{"formula": "AuF2", "sg": "Cmce", "case": "ultrathin sheet, thickness of 4 layers", "xc": "SOGGA", "remark": "doubtful: the k-mesh, or the interpolation on it, may be too coarse", "density of states within about 0.2 eV of the Fermi level [states/eV per atom]": 0.414}
{"formula": "CoNi", "sg": "R-3m", "case": "(10-11) surface, 8.5 Å film", "xc": "r²SCAN", "density of states within about 0.2 eV of the Fermi level [states/eV per atom]": 0.954, "spin polarisation near the Fermi level [%]": -70.83, "largest spin moment on one atom [μB]": 2.026}
{"formula": "C14 Laves phase Mg2Eu(10-10) surface", "case": "slab thickness = 10.8 Å", "xc": "r²SCAN", "density of states within about 0.2 eV of the Fermi level [states/eV per atom]": 0.893, "spin polarisation near the Fermi level [%]": 27.67, "largest spin moment on one atom [μB]": 7.228}
{"formula": "Ta8Au", "sg": "I4/mmm", "xc": "HISS", "density of states within about 0.2 eV of the Fermi level [states/eV per atom]": 0.551}
{"formula": "rhombohedral Ni3Se2(10-10) surface", "case": "slab thickness = 10.3 Å", "xc": "MS1", "density of states within about 0.2 eV of the Fermi level [states/eV per atom]": 0.610}
{"formula": "CaScTaIr2", "case": "(100) thin film, ≈9-Å-thick layer", "xc": "HSE06", "density of states within about 0.2 eV of the Fermi level [states/eV per atom]": 0.668}
{"formula": "ZrTiSn(001) surface", "sg": "I4/mmm", "case": "slab thickness = 7.8 Å", "xc": "LDA", "density of states within about 0.2 eV of the Fermi level [states/eV per atom]": 1.594, "spin polarisation near the Fermi level [%]": -3.95, "largest spin moment on one atom [μB]": 0.114}
{"formula": "MgSc2Zn", "sg": "Fm-3m", "xc": "BLYP", "density of states within about 0.2 eV of the Fermi level [states/eV per atom]": 1.080, "mean Fermi velocity [10⁵ m/s]": 2.388}
{"formula": "YScRhPt(110) surface", "sg": "P4mm", "case": "slab thickness = 4.7 Å", "xc": "r²SCAN+SOC", "remark": "doubtful", "density of states within about 0.2 eV of the Fermi level [states/eV per atom]": 0.688}
{"formula": "Ti3TaGa2C2(11-20) surface", "sg": "P3m1", "case": "slab thickness = 4.6 Å", "xc": "r²SCAN", "density of states within about 0.2 eV of the Fermi level [states/eV per atom]": 0.657}
{"formula": "Sr4Sb2N(100) surface", "sg": "I4/mmm", "case": "slab thickness = 10.0 Å", "xc": "HISS", "density of states within about 0.2 eV of the Fermi level [states/eV per atom]": 0.962}
{"formula": "YRh2B2C", "case": "(100) thin film, ≈8-Å-thick layer", "xc": "HSE06", "density of states within about 0.2 eV of the Fermi level [states/eV per atom]": 0.212}
{"formula": "MgLa2Ga2", "case": "(100) film, about 8 Å thick (on the ordered crystal's own axes)", "xc": "HSE06", "density of states within about 0.2 eV of the Fermi level [states/eV per atom]": 0.562}
{"formula": "Y2Ni2Sn", "case": "(010) film, about 11 Å thick, with Pt for the outermost Ni", "xc": "PBEsol", "density of states within about 0.2 eV of the Fermi level [states/eV per atom]": 0.696}
{"formula": "IrSn4", "case": "(100) thin film, ≈13 Å thick, Sn → Ga substitution at the outermost Sn sites", "xc": "HSE06", "remark": "doubtful", "density of states within about 0.2 eV of the Fermi level [states/eV per atom]": 0.458}
{"formula": "RuCoNiAl", "case": "(100) film, about 7 Å thick", "xc": "HSE06", "density of states within about 0.2 eV of the Fermi level [states/eV per atom]": 0.235, "spin polarisation near the Fermi level [%]": 8.08, "largest spin moment on one atom [μB]": 1.999}